According to HSE06 hybrid DFT, tetragonal Na2AgAsS4 in No. 82 has a lattice parameter a of 7.109 Å, a cell length c of 7.432 Å, a mass per unit volume of 3.157 g/cc, a mean nearest-neighbour (NN) spacing of 2.409 Å and a shortest nearest-neighbor distance of 2.168 Å.